DFT results

ZnIn₈ (I4/mmm), (101)-oriented surface, 8.2 Å thick film / LDA (remark: doubtful) / density of states N(E) averaged over approximately EF ± 0.2 eV: 0.420 states/eV per atom